First-principles data

Within DFT-r2SCAN, Hf3Co2In3 in P-62m is found to have a calculated bandgap energy of 0.0 eV.
rock salt scandium monosulphide (+3.6% uniaxial strain parallel to [110]) was studied in AM05, where its lowest ω_opt(Γ) (< 0 if imaginary) equals 304.3 cm-1.
Within DFT (LDA), Rb2ZnO2 in I4/mmm, #139 is found to have a Debye temperature from elastic constants of 165.9 K.
Within optB86b-vdW, Ti2Pt2NiCuAl2 in P-4m2, #115 is found to have an atomic volume of 14 Å³ per atom.